1. monoclinic ordered LuHf₀.₅Zr₀.₅NO₂ (C2, No. 5): r²SCAN cell volume per atom 12.9 A^3/atom
2. tetragonal Al₂SiTe (I4̄2d, No. 122): GGA-PBEsol B0 57 GPa